monoclinic ZrTi₄Ru [C2/m]
functional: r2SCAN
colour CIELAB (L*): 80
colour CIELAB (a*): -1
colour CIELAB (b*): 1
colour CIELAB (C*): 2

orthorhombic YMg₅Ag [Cmcm]
functional: r2SCAN
colour CIELAB (L*): 88
colour CIELAB (a*): 0.00
colour CIELAB (b*): 3
colour CIELAB (C*): 3

rhombohedral Mg₄Au₂In [R3̄m]
functional: r2SCAN
colour CIELAB (L*): 91
colour CIELAB (a*): -2
colour CIELAB (b*): -1
colour CIELAB (C*): 2

Ag3Au4 [I4/mmm]
functional: r2SCAN
colour CIELAB (L*): 89
colour CIELAB (a*): 5
colour CIELAB (b*): 19
colour CIELAB (C*): 20

rhombohedral Ba₂Pd₇ [R3̄m]
functional: r2SCAN
colour CIELAB (L*): 77
colour CIELAB (a*): -3
colour CIELAB (b*): 2
colour CIELAB (C*): 3

MgRh4Zn2Al [P4/mmm]
functional: r2SCAN
colour CIELAB (L*): 76
colour CIELAB (a*): 0.00
colour CIELAB (b*): -1
colour CIELAB (C*): 1

CaLa3In4 [P4/mmm]
functional: r2SCAN
colour CIELAB (L*): 82
colour CIELAB (a*): -1
colour CIELAB (b*): 3
colour CIELAB (C*): 4

cubic SrCaInAl [F4̄3m]
functional: r2SCAN
colour CIELAB (L*): 80
colour CIELAB (a*): 4
colour CIELAB (b*): -5
colour CIELAB (C*): 6

Li2CdSb [Fm-3m]
functional: r2SCAN
colour CIELAB (L*): 79
colour CIELAB (a*): -8
colour CIELAB (b*): -6
colour CIELAB (C*): 10

trigonal SrSn₂P₂ [P3̄m1]
functional: r2SCAN+rVV10
colour CIELAB (L*): 69
colour CIELAB (a*): 0.00
colour CIELAB (b*): -6
colour CIELAB (C*): 6

NbFe4Cu [F-43m]
functional: r2SCAN
colour CIELAB (L*): 82
colour CIELAB (a*): -1
colour CIELAB (b*): 8
colour CIELAB (C*): 8

tetragonal MgRhZn₂ [I4/mmm]
functional: r2SCAN
colour CIELAB (L*): 73
colour CIELAB (a*): 8
colour CIELAB (b*): 1
colour CIELAB (C*): 8

CaNiSi [P21/c]
functional: r2SCAN
colour CIELAB (L*): 77
colour CIELAB (a*): 0.00
colour CIELAB (b*): 4
colour CIELAB (C*): 4

rhombohedral YMg₃Ni₈ [R3m]
functional: r2SCAN
colour CIELAB (L*): 82
colour CIELAB (a*): -2
colour CIELAB (b*): 10
colour CIELAB (C*): 10

cubic LaMgIr₄ [F4̄3m]
functional: r2SCAN
colour CIELAB (L*): 85
colour CIELAB (a*): 5
colour CIELAB (b*): -5
colour CIELAB (C*): 6

tetragonal Zr₄CuAl [I422]
functional: r2SCAN
colour CIELAB (L*): 82
colour CIELAB (a*): -1
colour CIELAB (b*): 2
colour CIELAB (C*): 2